Computed values

Crystal	Symmetry	System	Functional	Remark	Result
amorphous In-Ga-O with In:Ga = 1:2	-	In atom (bonded to 6 O; 3.67 Å from the defect) at interstitial H (charge -1; as a hydroxyl; nearest metals Ga at 2.5 Å, Ga at 2.5 Å, Ga at 2.5 Å, Ga at 2.6 Å and In at 2.8 Å)	LAK on r²SCAN geometries	such values missed their lab check, which had only other elements; a learned potential made the glass; metals trap two of the electrons, and in HSE06 such forms are almost never as stable as charge +1; includes a lasting rearrangement of the glass	¹¹⁵In nuclear quadrupole coupling constant (C_Q) -162 MHz
amorphous HfO₂ layer between (001)-oriented Ti₃AlC electrodes	-	added F atom (bonded to 1 Al at 1.95 Å and 2 Hf at 2.28 to 2.30 Å; 1.8 Å into the amorphous HfO2 from the electrode's outer plane) at F on O's site (1.8 Å into the amorphous HfO2 from the electrode's outer plane) in a stack	LAK ΔSCF on r²SCAN geometries	atoms' shifts narrowly missed their lab check; one small model of the interface; the stack's own moments are left out; the oxide's binding energies are probably too high	Fermi-level-referenced F 1s binding energy (calibrated with one measured line) 686.77 eV
amorphous Ga2O3	-	O atom (bonded to 3 Ga; to 4 Ga without the defect; 2.87 Å from the defect) at an O vacancy with one H 2.9 Å away (charge -1; as H on metal; the missing O was bonded to 3 Ga; the metals nearest to the vacant site are Ga at 1.3 Å, Ga at 1.6 Å, Ga at 2.6 Å, Ga at 3.5 Å and Ga at 3.5 Å)	r2SCAN	such values missed their lab check; a learned potential made the glass; metals trap two of the electrons	NQCC C_Q for ¹⁷O 4.83 MHz; electric-field-gradient (EFG) asymmetry η 0.44
magnesium aluminate(111)	#227	spinel structure, 18.7 Å slab, relaxed in the 1×1 cell, a corrugated cut whose sides interlock by 0.65 Å, with Mg outermost on one side and O on the other, on the side cut with Mg outermost, for the O atom 0.99 Å below the outermost atom	r2SCAN	may depend on the slab's thickness	shorter of the 2 distinct O–Al nearest-neighbour distances 1.824 Å; shortest O-Al interatomic distance, higher of 2 distinct values 1.923 Å; atomic magnetic moment 0.00 μB
gaseous AlF3(SMe2)	-	name: (dimethyl sulfide)trifluoroaluminium	binary-encounter-Bethe (BEB) theory on G0W0 levels//ωB97X-D3(BJ)	not checked against measurements	electron collisional ionisation rate coefficient in a Maxwellian plasma with kT_e = 2 eV 1.1e-16 m³/s; electron collisional ionisation rate coefficient in a Maxwellian plasma with kT_e = 3 eV 1.3e-15 m³/s; electron collisional ionisation rate coefficient in a Maxwellian plasma with kT_e = 5 eV 1.2e-14 m³/s; electron collisional ionisation rate coefficient in a Maxwellian plasma with kT_e = 10 eV 8e-14 m³/s
SiF₃(ads) → SiF₂(ads) + F(ads) on Ti₅Si₃(0001) with mixed Si/Ti termination	-	-	rev-vdW-DF2	this method missed its lab check; the program warned about an electronic state	Ea from the adsorbed reactant 1.00 eV
monoclinic hafnium oxide	#14	indium–niobium defect pair (InHf–NbHf), charge 0, atom: In with 7 O at 2.09 to 2.35 Å, part of the defect	HSE06 ΔSCF on r²SCAN geometries	such values missed their lab check, which had only other elements	In 3d XPS chemical shift vs. In on the Hf site (q = -1) 0.30 eV
the aqueous cleavage of the Si-O bond of Si(OH)2F-OSiH3 (a cluster model of SiO2) by HF	-	2 further explicit waters, etchant at 1 mol/L, associative path	r²SCAN-D4/SMD//B3LYP-D4	this method missed its lab check; the change with temperature is unreliable	base-10 logarithm of the per-bond Eyring rate in s⁻¹ at 80 °C and an etchant concentration of 1 mol L⁻¹ 5.8
otherwise clean (110)-oriented InAs surface	-	reaction Al(CH3)2* → AlCH3* + CH3* (decomposition of an adsorbed fragment; the group's CH3 moves to a surface In atom that is bonded to its site, and its Al atom bonds to a surface As atom that is two bonds from its site) at two bonded surface atoms (In-CH3 and As-Al(CH3)2), surface cell area 1.57 nm²	r²SCAN+rVV10	the surface rearranged as it relaxed	Bader charge of the reacting As atom at the transition state -1.23 e; Bader charge of the reacting In atom at the transition state 0.85 e; Bader charge of the reacting Al atom at the transition state 2.17 e; Bader charge of the reacting C atom at the transition state -0.43 e
amorphous In-Ga-Zn oxide (In:Ga:Zn = 2:1:3)	-	O atom (bonded to 1 Ga and 3 Zn at 1.87 to 2.13 Å), defect-free, quenched sample 5	HSE06 on r²SCAN geometries	such values missed their lab check; a learned potential made the glass	NQCC C_Q for ¹⁷O -3.16 MHz
cation-codoped polar orthorhombic HfO₂ containing Ca (3.12% of cation sites) and W (3.12% of cation sites)	-	mechanically free, single SQS configuration Hf₃₀CaWO₆₄, uniform polarization flip, spacer layers turn polar and polar layers turn into spacers	r²SCAN+rVV10	not checked against measurements	total energy change on polarization reversal with the dopant configuration frozen 0.4 meV per formula unit; spontaneous polarisation along c, taken as half the switched charge 53.4 μC cm⁻²
Pd2Si	P-62m	In on Pd's site, the lowest of the inequivalent sites, rich limits set by the pure elements or spontaneous vacancies, ignoring other compounds	RPBE on r²SCAN geometries	not checked against measurements	dissolution energy of In from bulk In (Pd-rich) 1.24 eV; dissolution energy of In from bulk In (Si-rich) 0.25 eV
α-quartz silica	-	magnesium–fluorine defect pair (Mg_{Si}–Fᵢ), global-minimum configuration found for each charge state	HSE06	the supercell may bias an open shell's anisotropy; not checked against measurements	strain derivative of the defect formation energy, dE_f/dε, for biaxial tension in the (001) plane, q = -2, EF at the VBM -87 meV/%; minimum ∂E_form/∂ε over orientations, uniaxial tension along [100] with lateral relaxation, charge state -2, Fermi level at Ev -71 meV/%; strain coefficient of the formation energy (tension positive) for uniaxial loading along [100] with free lateral relaxation, most positive over orientations, charge -2, Fermi level at EV -21 meV/%
β-Si3N4	P63/m	B on Si's site next to O on N's site, on the N site with 3 Si neighbours at a mean 1.74 Å, net spin 1 μB at charge -1 and 0 μB at charge -2, in a metastable form at charge -1	DD-r²SCAN	one charge is never the lowest (negative U); the pair isn't bound at some charges; such values missed their lab check	Franck–Condon shift dFC in charge state -1, from the geometry of charge state -2 1.83 eV; mean number of phonons emitted (Huang–Rhys factor) on relaxing in charge state -1 from the charge -2 geometry 32; ħω_eff, charge state q = -1, along the -1/-2 configuration coordinate 53 meV; Franck–Condon shift dFC in charge state -2, from the geometry of charge state -1 1.78 eV; mean number of phonons emitted (Huang–Rhys factor) on relaxing in charge state -2 from the charge -1 geometry 26; ħω_eff, charge state q = -2, along the -1/-2 configuration coordinate 64 meV
Cd-doped 3C-SiC (F-43m) with 3.12% of the Si sites substituted (1.5×10²¹ cm⁻³)	-	periodic dopants in charge state q = 0, undoped lattice parameters from r2SCAN, w/o SOC	LAK on r²SCAN geometries	not checked against measurements; the valence band edge is ill-defined	ΔE on doping, lowest split VBM level (majority spin) -0.361 eV; majority-spin spectral weight of the lowest VBM sublevel 49 %; doping-induced valence-band-edge shift ΔEv for the second-lowest split component (majority spin) 0.322 eV; spectral weight of the next-to-lowest majority-spin level formed by the splitting of the top of the valence band 46 %
adsorbed HCl splitting into Cl* and H* on the Al/Rh-terminated RhAl (110) facet precovered with 6.9 Cl per nm²	-	1.01 nm² surface supercell	harmonic transition-state theory on optB88-vdW//rev-vdW-DF2	the same calculation in rev-vdW-DF2 missed its lab check on clean surfaces' barriers; an adsorbed state may be short-lived	log10(kf/s⁻¹) at 200 °C 10.1; log10(kf/s⁻¹) at 300 °C 10.7; log10(kf/s⁻¹) at 400 °C 11.1